First-principles data

PBE+D3(BJ) predicts that ordered In₀.₇₅Ga₀.₂₅Te [P3m1] (keeping the In₃GaSe₄ lattice) has an average distance from each atom to its closest neighbor of 2.663 Å and a mean distance d_avg of the 3 nearest atoms from the Te site of 2.725 Å.
GGA-PBEsol predicts that Hg2Zn3S4Se [R3m] (on the lattice of Cd2Zn3S4Se) has an average distance from each atom to its closest neighbor of 2.387 Å and a mean distance d_avg of the 4 nearest atoms from the Hg site of 2.506 Å.
r2SCAN+D3(BJ) predicts that ordered PtS₀.₇₅Se₁.₂₅ [P3m1] (+2.4% (0001) biaxial strain, out-of-plane dimension fixed) has an average distance from each atom to its closest neighbor of 2.487 Å, a distance from selenium to the closest atom in its first coordination shell of 2.508 Å and a longest center-to-vertex distance in the Se coordination polyhedron of 2.520 Å.
GGA-PBEsol predicts that ordered In₀.₃₇₅Al₀.₆₂₅N [P3m1] (+2.25% shear, axes [1-100] and [0001]) has an average distance from each atom to its closest neighbor of 1.940 Å, a distance from aluminum to the closest atom in its first coordination shell of 1.872 Å and a longest center-to-vertex distance in the Al coordination polyhedron of 1.968 Å.
GGA-PBEsol gives Mg₂ZnO₃ [P-3m1] (+1.5% (0001) biaxial strain, out-of-plane dimension fixed) an average distance from each atom to its closest neighbor of 2.128 Å, a distance from magnesium to the closest atom in its first coordination shell of 2.119 Å and a longest center-to-vertex distance in the Mg coordination polyhedron of 2.136 Å.
GGA-PBE gives NiPdSi₂ [Pmn2₁] (keeping the PtPdSi₂ lattice) an average distance from each atom to its closest neighbor of 2.420 Å and a mean distance d_avg of the 10 nearest atoms from the Ni site of 2.683 Å.
DFT-LDA predicts that K₂TaNbO₆ [R3m] (remark: doubtful) has an average distance from each atom to its closest neighbor of 2.071 Å, a distance from potassium to the closest atom in its first coordination shell of 2.730 Å and a longest center-to-vertex distance in the K coordination polyhedron of 2.856 Å.
r²SCAN gives RbOH [Cmcm] (+4.5% shear, axes [010] and [001]) an average distance from each atom to its closest neighbor of 1.553 Å, a distance from rubidium to the closest atom in its first coordination shell of 2.734 Å and a longest center-to-vertex distance in the Rb coordination polyhedron of 3.206 Å.
GGA-PBE gives ZnFe2HfO6 [R3] (+1.5% shear strain between [0001] and [11-20]) an average distance from each atom to its closest neighbor of 1.969 Å, a distance from oxygen to the closest atom in its first coordination shell of 1.946 Å and a longest center-to-vertex distance in the O coordination polyhedron of 2.280 Å.
GGA-PBEsol predicts that InGa2As2Sb [P3m1] (+2.4% uniaxial strain along [1-100], other dimensions held) has an average distance from each atom to its closest neighbor of 2.555 Å, a distance from gallium to the closest atom in its first coordination shell of 2.476 Å and a longest center-to-vertex distance in the Ga coordination polyhedron of 2.657 Å.
r2SCAN+D3(BJ) gives Al2Ge4O11 [P-1] (+1% uniaxial strain along [010], other dimensions held) an average distance from each atom to its closest neighbor of 1.739 Å, a distance from oxygen to the closest atom in its first coordination shell of 1.692 Å and a longest center-to-vertex distance in the O coordination polyhedron of 1.949 Å.
GGA-PBEsol gives HfRuTi₂O₈ [C2/m] (keeping the HfZrTi₂O₈ lattice) an average distance from each atom to its closest neighbor of 1.999 Å and a mean distance d_avg of the 6 nearest atoms from the Ru site of 2.010 Å.